First-principles data

Within GGA-PBE, ordered Mg₀.₅Cd₀.₅Te₀.₅S₀.₅ in Cm is found to have a formation enthalpy of -0.81 eV atom⁻¹. Within GGA-PBEsol, a neutral C vacancy defect in Hf₂ZrCN₂ in Imm2 (30-atom supercell) is found to have a density of states within about 0.4 eV of the Fermi energy of 0.274 states/eV per atom. Within HSE, a (112̄0)-oriented surface of GaAlInP₃ in P3m1 (d_slab = 4.0 Å) is found to have an electron affinity (EA) of 3.41 eV. Within GGA-PBEsol, Cs₃La₂LuS₆ in C2/m is found to have a K_0 of 42 GPa.